Simulation summary

Compound	Space group	Case	Theory	Remark	E<sub>form</sub> [eV]
cubic perovskite SrCrO<sub>3</sub>	Pm-3m	neutral Sr monovacancy, 40-atom cell, from the pure elements	PBE	-	6.4
Hf<sub>3</sub>ZrO<sub>8</sub>	Amm2	neutral Hf monovacancy (site 1 of 2), 24-atom cell, from the pure elements	MACE-MPA-0 (machine-learned potential)	-	16.3
GeSb<sub>2</sub>Se<sub>2</sub>Te<sub>2</sub>	R3m	neutral Te monovacancy (3-fold site), 28-atom cell, from the pure elements	SevenNet-l3i5 (machine-learned potential)	doubtful: it includes the strain energy of another functional's geometry	1.1
Sn2Si4C3Ge3	P3m1	neutral Sn vacancy (4-fold site), 36-atom cell, from the pure elements	PET-OMat-S (machine-learned potential)	-	4.2
Ga<sub>4</sub>Se<sub>3</sub>S	P3m1	neutral Ga monovacancy (site 4 of 4), 32-atom cell, from the pure elements	LDA	doubtful: it includes the strain energy of another functional's geometry	2.5
GeSi<sub>5</sub>	P-1	neutral Si monovacancy (site 5 of 5), 24-atom cell, Si-rich	MACE-MPA-0 (machine-learned potential)	doubtful: the cell, or its vacuum, may be too small for this result	2.9
WMoN2	P3m1	neutral B interstitial, 32-atom cell, from the pure elements	PBE	-	4.3
BSbO<sub>4</sub>	I-4	neutral B monovacancy, 24-atom cell, from the pure elements	PBEsol	doubtful: two programs disagree under PBEsol	10.4
SiGe<sub>5</sub>N<sub>8</sub>	Pm	neutral Ge monovacancy (site 3 of 5), 28-atom cell, from the pure elements	AM05	doubtful: it includes the strain energy of another functional's geometry	9.4
MnCoB2	I-4m2	neutral Co-on-Mn antisite, 32-atom cell, from the pure elements	PET-OMat-S (machine-learned potential)	-	0.5
Si<sub>2</sub>CGe	R3m	neutral Ge interstitial, 28-atom cell, from the pure elements	PBE	doubtful: it includes the strain energy of another functional's geometry	0.9
NbSi<sub>2</sub>	P3<sub>2</sub>12	neutral Si monovacancy, 27-atom cell, Nb-rich	PBE	doubtful: it includes the strain energy of another functional's geometry	1.7
GeSi<sub>3</sub>O<sub>8</sub>	P2/m	neutral Si-on-Ge antisite, 48-atom cell, from the pure elements	MACE-MPA-0 (machine-learned potential)	-	-3.1
delafossite CuInO<sub>2</sub>	R-3m	neutral O monovacancy, 28-atom cell, from the pure elements	PBEsol	-	3.8
wurtzite MgTe	-	neutral Mg monovacancy, 36-atom cell, Te-rich	rSCAN	doubtful: it includes the strain energy of another functional's geometry	2.3
BiSb<sub>3</sub>STe<sub>5</sub>	Cm	neutral Te monovacancy (site 2 of 5), 30-atom cell, from the pure elements	PBE+D3	doubtful: it includes the strain energy of another functional's geometry	1.4
Ga3AlO6	R3	neutral Al vacancy, 40-atom cell, from the pure elements	LDA	doubtful: it includes the strain energy of another functional's geometry	12.4
MgI<sub>2</sub>O<sub>6</sub>	P3	neutral Li interstitial, 27-atom cell, from the pure elements	vdW-DF-cx	doubtful: it includes the strain energy of another functional's geometry	-2.4
GeSi<sub>5</sub>N<sub>8</sub>	I-4	neutral Ge-on-Si antisite (site 2 of 2), 28-atom cell, from the pure elements	PBE	-	2.5
Ti<sub>3</sub>NbCN<sub>3</sub>	R3m	neutral C monovacancy, 32-atom cell, from the pure elements	PBEsol	-	1.0
MgV<sub>2</sub>O<sub>6</sub>	Amm2	neutral O monovacancy (2-fold site), 36-atom cell, from the pure elements	PW91	doubtful: it includes the strain energy of another functional's geometry	5.0
In4TeSeS2	-	neutral In monovacancy (VIn) (next to 1 In, 1 S and 2 Te) in a sheet, 32-atom cell, from the pure elements	SevenNet-0 (machine-learned potential)	-	1.3
Bi<sub>2</sub>Sb<sub>2</sub>S<sub>3</sub>Te<sub>3</sub>	Cm	neutral Te-on-Sb antisite (site 1 of 2), 30-atom cell, from the pure elements	PBE+D3(BJ)	-	1.1
Ti<sub>2</sub>SiGe	C2/m	neutral Ge monovacancy, 28-atom cell, from the pure elements	LDA	doubtful: it includes the strain energy of another functional's geometry	2.2